{"formula": "In1 Si1 Te3", "sg": "P-31m", "case": "nanosheet, 1L", "xc": "HSE06+D3", "cleaving energy [J m-2]": 0.20}
{"formula": "Pt2 S3 Se3 Ta1", "sg": "Cm", "case": "nanosheet, 1L", "xc": "rVV10", "cleaving energy [J m-2]": 0.47}
{"formula": "Cl2 Pt1 S2", "sg": "C2/m", "case": "nanosheet, number of layers: 3", "xc": "SevenNet-l3i5+D3(BJ) (machine-learned potential)", "cleaving energy [J m-2]": 0.24}
{"formula": "Ca2 Cl2 S1", "sg": "R-3m", "case": "nanosheet, number of layers: 2", "xc": "HSE06+D3", "cleaving energy [J m-2]": 0.15}
{"formula": "Ag1 Cr1 F1 O3", "sg": "C2/m", "case": "nanosheet, 1L", "xc": "rVV10", "cleaving energy [J m-2]": 0.41}
{"formula": "Bi1 Sb3 Se4 Te2", "sg": "Cm", "case": "nanosheet, number of layers: 2", "xc": "r2SCAN+D3(BJ)", "cleaving energy [J m-2]": 0.31}
{"formula": "Sb1 Si1 Te3", "sg": "R-3", "case": "nanosheet, 1L", "xc": "HSE06+D3", "cleaving energy [J m-2]": 0.20}
{"formula": "Br1 Po1 Sc1", "sg": "Pmmn", "case": "nanosheet, 1L", "xc": "r2SCAN+D3(BJ)-ATM", "cleaving energy [J m-2]": 0.20}
{"formula": "Hf2TiS2Se4", "sg": "C2/m", "case": "sheet, 1 layer", "xc": "HSE06+D3", "cleaving energy [J m-2]": 0.26}
{"formula": "bismuth telluride chloride", "sg": "P6₃mc", "case": "nanosheet, 1L", "xc": "LDA", "cleaving energy [J m-2]": 0.27}
{"formula": "C1 Nb2 S1 Te1", "sg": "P3m1", "case": "nanosheet, number of layers: 3", "xc": "rVV10", "cleaving energy [J m-2]": 0.63}
{"formula": "Cl2 Co1 O8", "sg": "R-3", "case": "nanosheet, 1L", "xc": "r2SCAN+rVV10", "cleaving energy [J m-2]": 0.20}
{"formula": "S2 Sn1 Zn1", "sg": "Cm", "case": "nanosheet, number of layers: 3", "xc": "rVV10", "cleaving energy [J m-2]": 0.52}
{"formula": "F2 O6 P2 Sn1", "sg": "P-3", "case": "nanosheet, 1L", "xc": "r2SCAN+D3(BJ)", "cleaving energy [J m-2]": 0.20}
{"formula": "TaMo2S3Se3", "sg": "Cm", "case": "sheet, 2 layers", "xc": "rVV10", "cleaving energy [J m-2]": 0.51}
{"formula": "titanium(IV) sulfide", "sg": "P6₃mc", "case": "nanosheet, 1L", "xc": "r2SCAN+D3(BJ)", "cleaving energy [J m-2]": 0.39}